According to r2SCAN meta-GGA, the 14 non-hydroxyl O atoms (those within 4 Å of the defect) at interstitial H (charge +1; as a hydroxyl; nearest metals Ga at 2.3 Å, Ga at 2.5 Å, Ga at 2.6 Å, Ga at 3.0 Å and Ga at 3.2 Å) in amorphous In-Ga-O with In:Ga = 1:5 (remark: not checked against measurements; a learned potential made the glass; without the cell's charged background, about 0.2 eV higher per unit of positive charge) has an initial-state contribution to the mean oxygen 1s binding-energy shift from the same atoms in the absence of the defect of 0.22 eV.
At the r2SCAN meta-GGA level, the 17 non-hydroxyl O atoms (those within 4 Å of the defect) at an O vacancy holding two H (charge +2; as one H on metal and a hydroxyl; the missing O was bonded to 2 Ga and 2 Zn; nearest metals Ga at 1.9 Å, Zn at 1.9 Å, Ga at 2.4 Å, Zn at 2.5 Å and Zn at 3.3 Å) in amorphous Ga-Zn-O with Ga:Zn = 2:1 (remark: not checked against measurements; a learned potential made the glass; without the cell's charged background, about 0.2 eV higher per unit of positive charge) shows an initial-state contribution to the mean oxygen 1s binding-energy shift from the same atoms in the absence of the defect of 0.12 eV.
According to r2SCAN meta-GGA, the 13 non-hydroxyl O atoms (those within 4 Å of the defect) at interstitial H (charge -1; as a hydroxyl; nearest metals Zn at 2.4 Å, Zn at 2.6 Å, Zn at 2.7 Å, Zn at 2.9 Å and Zn at 3.0 Å) in amorphous In-Zn oxide (In:Zn = 1:5) (remark: not checked against measurements; a learned potential made the glass; it may ionize in a larger cell; metals trap two of the electrons, and in HSE06 such forms are almost never as stable as charge +1; without the cell's charged background, about 0.2 eV higher per unit of positive charge) has an initial-state contribution to the mean oxygen 1s binding-energy shift from the same atoms in the absence of the defect of -0.05 eV.
At the r2SCAN meta-GGA level, the 9 non-hydroxyl O atoms (those within 4 Å of the defect) at interstitial H (charge -1; as a hydroxyl; nearest metals Zn at 2.4 Å, Zn at 2.4 Å, Ga at 2.6 Å, In at 2.7 Å and Ga at 3.0 Å) in amorphous 1:3:6 indium-gallium-zinc oxide (remark: not checked against measurements; a learned potential made the glass; metals trap two of the electrons, and in HSE06 such forms are almost never as stable as charge +1; includes a lasting rearrangement of the glass; without the cell's charged background, about 0.2 eV higher per unit of positive charge) shows an initial-state contribution to the mean oxygen 1s binding-energy shift from the same atoms in the absence of the defect of -0.34 eV.